DFT results

Within DFT (r2SCAN), LaGaSe$_2$ (No. 4) (at p = 4 GPa) is found to have a volume of 23.7 Å³/atom. Within DFT (r2SCAN), TaMoPt$_2$ (No. 65) is found to have a volume of 15.6 Å³/atom. HfZrGe$_2$O$_8$ (No. 119) ((100) plane strained biaxially by -0.8%) was studied in DFT (r2SCAN), where its volume equals 11.6 Å³/atom. SnGe3Si8 (P3m1) was studied in DFT (LDA), where its volume equals 21.6 Å³/atom. Within DFT (r2SCAN), AlB4N4P (R3m) is found to have a volume of 7.9 Å³/atom. Within DFT (r2SCAN), Cd$_3$HgS$_3$Se (No. 38) is found to have a volume of 26.4 Å³/atom. CoIrGe2 (Pmn21) (-1% uniaxial strain along [010]) was studied in hybrid DFT (HSE06) (remark: doubtful: it relaxed to a cell whose proportions differ from the given one's by over 8%), where its volume equals 13.9 Å³/atom. Within DFT (r2SCAN), V$_5$Pt (No. 65) is found to have a volume of 13.5 Å³/atom. In$_2$GaAlAsSb$_3$ (No. 8) was studied in DFT (PBEsol), where its volume equals 29.9 Å³/atom. Within hybrid DFT (HSE06), CaCo$_2$Ge$_2$ (No. 139) is found to have a volume of 15.9 Å³/atom. Ba$_2$CaF$_6$ (No. 71) was studied in MS0, where its volume equals 17.6 Å³/atom. Within DFT (LDA), CsAuC2 (P4/mmm) is found to have a volume of 27.2 Å³/atom.